First-principles data

Within r²SCAN+rVV10, MoSeTe (No. 31) (remark: doubtful: it includes the strain energy of another functional's geometry) is found to have a ΔEf of -0.4 eV/atom. Within DFT-PBE, FeNi3O4 (No. 221) (remark: not the ground state; doubtful) is found to have a ΔEf of -0.6 eV/atom. LiOsO3 (No. 167) was studied in AM05, where its ΔEf equals -1.3 eV/atom. PtNiGe2 (P21/c) was studied in PET-OMat-S (machine-learned potential), where its ΔEf equals -0.4 eV/atom.